Calculated properties

compound, symmetry, system, method, remark, result
"GaMe3 adsorbed on hydroxylated monoclinic ZrO2(-111), with 2.3 terminal OH, 2.3 bridging OH and 2.3 H2O per nm²", -, "coverage 0.75 per nm², intact", r²SCAN+rVV10, a bond of the surface opens, "E_def,surf 0.57 eV; adsorbate preparation energy 0.31 eV; adsorbate-slab interaction energy, excluding deformation energies -2.01 eV; non-local van der Waals contribution to the adsorption energy -0.40 eV"
"Si(100)-(2×1), with one H on each dimer atom", -, "gain peak (mostly the symmetric C-H stretch of CH2 bonded to two C) in the infrared difference spectrum (after less before, reacting groups only, field normal to the surface, 20 cm-1 line width) of the step Si-H* + Ru(EtCp)(dmpd) → Si-Ru(EtCp)* + Hdmpd (dmpd = 2,4-dimethylpentadienyl), 1.2 nm² cell", r²SCAN+rVV10, the product may have lower forms, band position (harmonic approximation) 2979 1/cm
adsorbate-free Mo(110), -, "band of the rock of CH3 bonded to C (mixed with the torsion of CH3 bonded to C; skeletal bend at CH bonded to two C and N; the 8th highest in wavenumber of 8 such; one mode per cell) at the reacting site after the step SiH3(NiPr2) → SiH3* + NiPr2*, cell covering 1.1 square nanometres", DFT-PBEsol, such values missed their lab check in r2SCAN+rVV10; the product may have lower forms, band position (harmonic approximation) 347 1/cm
wurtzite GaN, P63mc, "Be on Ga's site next to Fe on Ga's site, charge -1, spin 5/2, about C1 symmetry, nucleus: Ga with 4 N at 1.95 Å, 3.17 Å from the atom with the most spin", PBEsol on HSE06 geometries, -, C_Q(⁶⁹Ga) 2.90 MHz; atomic spin population (Voronoi partitioning) 0.013 electrons
hexagonal Ti₅Si₃ (pentatitanium trisilicide), "P6₃/mcm, #193", "Ar hopping between interstitial positions, top of the 3D migration barrier, Ar in a 5Ti+2Si environment, host Ti/Si off-lattice", DFT-r2SCAN, -, nearest Ar–Ti separation 2.28 Å; nearest Ar–Si separation 2.52 Å; distance from Ar to the nearest ideal Si lattice site (vacant) 1.11 Å; separation between the argon atom and the closest vacant titanium lattice site 1.6 Å; argon hopping distance 4.59 Å
activated complex in the gas-phase protolytic reaction between SnCl₃I and HI that yields SnCl₂I₂ and HCl, -, S = 0 pathway, ωB97X-D3(BJ), -, imag. freq. (abs. value) 690 1/cm; chlorine–iodine interatomic distance for the additional bond joining the reactants 3.28 Å; Cl-I Mayer bond order (extra bond between the reactants) 0.12; sum of Hirshfeld atomic charges Σq over the fragment from reactant 1 -0.03 e
a-In–Ga–Zn–O with cation ratio In:Ga:Zn = 1:3:6, -, "O atom (bonded to 4 Zn at 1.93 to 2.04 Å) (the higher in coupling of 2 such), sample 6, generated by quenching, no defect introduced", DFT-r2SCAN, such values missed their lab check; a learned potential made the glass, electric quadrupole coupling constant C_Q of the O-17 nucleus 2.02 MHz; electric field gradient asymmetry parameter 0.87
cubic BN (boron nitride), "F4̄3m, #216", "B primary knock-on atom (PKA), 4-fold coordinated by N, 184 atoms in the cell, 0 K, knock-on direction ≈3° from [1̄1̄1̄] and 68° from an outward bond vector, N atom 4.7 Å ahead and 0.2 Å off that line", r²SCAN molecular dynamics, not checked against measurements; from the kinematics of one head-on collision with a free atom, lowest Xe ion impact energy that can deliver the threshold recoil for any residual damage 210 eV; E_min of electrons to transfer E_d (any surviving defect) 236 keV
wet H₃PO₄ etch of the Si-O bond of SiF₃-OAl(OH)₃⁻ (Al-silicate cluster), -, "plus 3 explicit H2O, etchant conc. 1 M, proceeding associatively", B3LYP-D4/C-PCM, "this method missed its lab check; the metal has fewer neighbors than in many solids, so may react far more easily than its film; the metal may hold too few waters; forms with a further bridge, which can be much lower, were left out", free energy rise between the two structures that determine the ωB97M-V barrier (25 °C) 44.8 kJ mol⁻¹
the gas-phase oxidative addition Rh(hfac)(CO) + CH3OH → RhH(CH3O)(hfac)(CO), -, hfac: hexafluoroacetylacetonate, ωB97X-D3(BJ), -, Hirshfeld partial charge on Rh in the reaction product 0.47 e
amorphous gallium zinc oxide with an atomic Ga:Zn ratio of 2:1, -, "O atom (bonded to 2 Ga and 2 Zn; 3.28 Å from the defect) at interstitial H (charge +1; as a hydroxyl; nearest metals Ga at 2.4 Å, Zn at 2.5 Å, Ga at 2.5 Å, Ga at 2.6 Å and Zn at 3.3 Å)", DFT-r2SCAN, "not checked against measurements; a learned potential made the glass; without the cell's charged background, about 0.2 eV higher per unit of positive charge; with the core hole its sign may differ", initial-state O 1s core-level binding energy shift relative to the O average in the defect-free film -0.07 eV; defect-induced initial-state shift in the O 1s binding energy of the same atom 0.08 eV
TiBr* → Ti* + Br* on Al-terminated Al₃Ti(110) with 5.7 Al(CH₃)/nm² precoverage, -, 1.4 nm² of surface per periodic cell, r²SCAN+rVV10//rev-vdW-DF2, "the same calculation in rev-vdW-DF2 missed its lab check on clean surfaces' barriers; the layer rearranges into a lower form than its reference; the layer has a lower arrangement that the search missed; the barrier may be too high, as the path starts above the reactants' lowest state; the saddle has no imaginary mode on a rigid slab; counts from the reactant's rearranged layer; the top may be too high, as its layer is in a higher form than the reactant's; the search may have missed a lower arrangement of the layer", "E_TS − E_IS, with the adsorbed reactant as initial state 1.55 eV"
"otherwise clean Si₀.₅Ge₀.₅(001)(2×1) of an unrelaxed epilayer lattice-locked to silicon, −2.0% biaxial strain", -, "reaction SiH2CH3* → SiH2* + CH3* (decomposition of an adsorbed fragment; the group's CH3 moves to a surface Si atom that is two bonds from its site, and its Si atom bonds to a surface Ge atom that is two bonds from its site) at the two atoms of one dimer (Si-SiH2CH3 and Si-H), cell cross-section 2.36 nm² parallel to the surface", r²SCAN+rVV10, "a state with two lone dangling bonds may have a lower, spin-polarized form; one random arrangement of the alloy; the reference surface relaxed to a lower form", formed C-Si bond length in the final state (FS) 1.88 Å; formed Si-Ge bond length in the final state (FS) 2.46 Å
reaction Hf(HCl)Cp(NH)Cl* → HfCp(NH)Cl* + HCl* on Hf/N-terminated HfN(100), -, -, harmonic transition-state theory on RPBE//rev-vdW-DF2, "only an estimate, as no saddle converged; a reactant or product has no intact minimum", log10 of the forward rate constant in s⁻¹ at 200 °C 12.6; log10 of the forward rate constant in s⁻¹ at 300 °C 12.5; log10 of the forward rate constant in s⁻¹ at 400 °C 12.5
amorphous indium gallium oxide with an atomic In:Ga ratio of 3:1, -, "O atom (bonded to 3 In and 1 Ga; 2.96 Å from the defect) at interstitial H (charge -1; as a hydroxyl; nearest metals Ga at 2.7 Å, Ga at 2.7 Å, In at 2.8 Å, In at 2.8 Å and Ga at 3.2 Å)", DFT-r2SCAN, "not checked against measurements; a learned potential made the glass; metals trap two of the electrons, and in HSE06 such forms are almost never as stable as charge +1; includes a lasting rearrangement of the glass; without the cell's charged background, about 0.2 eV higher per unit of positive charge; with the core hole its sign may differ", initial-state O 1s core-level binding energy shift relative to the O average in the defect-free film -0.09 eV; defect-induced initial-state shift in the O 1s binding energy of the same atom -0.12 eV
amorphous In-Ga-Zn oxide (In:Ga:Zn = 3:1:1), -, "In atom (bonded to 5 O at 2.01 to 2.27 Å), defect-free, quenched sample 7", HSE06 on r²SCAN geometries, "such values missed their lab check, which had only other elements; a learned potential made the glass", C_Q (e²qQ/h) of ¹¹⁵In -247 MHz